Calculated properties

- Cd4Hg2Se2TeS3 (space group C2), pressure: 2 GPa: HSE (remark: without LO-TO splitting) ω_max(Γ) 284 1/cm
- Hf2S (space group P6_3/mmc), uniaxially strained by +2.4% along [11-20]: GGA-PBEsol (remark: without LO-TO splitting) ω_max(Γ) 323 1/cm
- Al7P4As3 (space group R3m): PET-OMAD-S (machine-learned potential) (remark: without LO-TO splitting) ω_max(Γ) 453 1/cm
- CsNa2BiBr6 (space group R3), -1.2% (0001) biaxial strain: r²SCAN (remark: without LO-TO splitting) ω_max(Γ) 172 1/cm
- MgZn2Te3 (space group Imm2): HSE (remark: without LO-TO splitting) ω_max(Γ) 261 1/cm
- ordered PbZnSe1.5Te0.5 (space group C2): r²SCAN (remark: without LO-TO splitting) ω_max(Γ) 211 1/cm
- CaAuAgGe2 (space group I-4m2): HSE (remark: without LO-TO splitting) ω_max(Γ) 247 1/cm
- ordered InAs0.25Sb0.75 (space group Pmm2): LDA (remark: without LO-TO splitting) ω_max(Γ) 210 1/cm
- Ba3Sr3As2PBr3 (space group Cm), +1.2% biaxial strain in the (010) plane: GGA-PBEsol (remark: without LO-TO splitting) ω_max(Γ) 213 1/cm
- Ti6Ga2C (space group P4/mmm): MACE-MPA-0 (machine-learned potential) (remark: without LO-TO splitting) ω_max(Γ) 523 1/cm
- Pd3Hg (space group I4/mmm): r²SCAN (remark: without LO-TO splitting) ω_max(Γ) 187 1/cm
- LaYSc2Au4In4 (space group C2/m): GGA-PBEsol (remark: without LO-TO splitting) ω_max(Γ) 201 1/cm